crystal & space group & theory & result \\
\hline
tetragonal BeCuAgSnTe$_4$ & I$\bar{4}$ & MACE-MPA-0 (machine-learned potential) & elastic Debye temperature 188.9 K \\
Ti3Zn2In & Cmmm & DFT (LDA) & density of states within about 0.2 eV of the Fermi level 1.131 states/eV per atom; largest spin moment on one atom 0.000 μB \\